solute C at the Σ11 (113) [11̄0] symmetric tilt boundary of a bcc Mo bicrystal, 1.01 solute atoms per nm²; PBEsol (remark: the same calculation in r2SCAN missed its lab check); segregation energy at the most stable site, relative to the most stable site in bulk Mo (negative = bound): -3.05 eV